First-principles data

With HSE06 hybrid DFT, we obtain for the Ba2TaO4 (001) surface [I4/mmm] (6.6 Å thick film) (remark: doubtful: it includes the strain energy of another functional's geometry) an E_surf of 0.27 J m-2. With PBEsol+D3(BJ), we obtain for the neutral V_Sb defect (site 3 of 6) in InGa6AsSb6 [Cm] (42-atom supercell, elemental reference states) (remark: doubtful: it includes the strain energy of another functional's geometry) a formation enthalpy of 1.43 eV. With r2SCAN meta-GGA, we obtain for a nanosheet of ordered PtS0.5Se1.5 [Cm] (2 layers thick) (remark: doubtful) an ionization potential (IP) of 5.63 eV. Calculations on the GaAl2As3 (100) surface [Cmc2_1] (12.0 Å thick film) with r2SCAN meta-GGA yield an E_surf of 0.79 J m-2. Calculations on a thin film exposing the (11-20) face of ordered Ba0.8Ca0.2Te (around 10 Å thick, {110} surface in the parent cubic setting, substitutional Sr on the outermost Ba sites) with HISS yield an electron affinity χ of 2.44 eV. With rVV10, we obtain for the neutral V_H defect (site 3 of 4) in AgCN4H4 [P-1] (cell size N_atoms = 40) a theoretical largest Eg near the Fermi energy of 1.262 eV and a theoretical energy gap between occupied and unoccupied states of 1.262 eV. With MS-B86bl, we obtain for TaMo3C4 [Pm-3m] a theoretical energy band gap of 0.00 eV. With HSEsol, we obtain for a (10-10) film of Mg5Bi (about 8 Å thick ({11-20} on the underlying hexagonal axes)) an electron work function of 3.44 eV.